Simulation summary

HSE06//r2SCAN+rVV10 gives the removal of one surface atom as HfBr4(g) on initially bare a-HfO$_2$ with 7.5 HBr adsorbed per nm² (1.20 nm² surface cell) (remark: not checked against measurements; a rebuilt layer, which a real surface needn't reach; an upper bound; one patch of a glass that a learned potential made) a removal energy (at the easiest site found, with any ligands taken from the surface) of 1.21 eV.